Computed values

When cerium(III) oxide (Ce2O3) in No. 164 is calculated with DFT-HSE06 (remark: in its own antiferromagnetic order), the net spin moment is 0.0 Bohr magnetons per atom.

We ran revPBE on CeRu2Si2 in No. 139 (remark: in its own antiferromagnetic order) and found that its net spin moment is 0.0 Bohr magnetons per atom.

When δ-titanium nitride is calculated with vdW-DF2, the net spin moment is 0.0 Bohr magnetons per atom.

We ran r2SCAN0 on kamiokite (Fe2Mo3O8) (remark: in its own antiferromagnetic order) and found that its net spin moment is 0.0 Bohr magnetons per atom.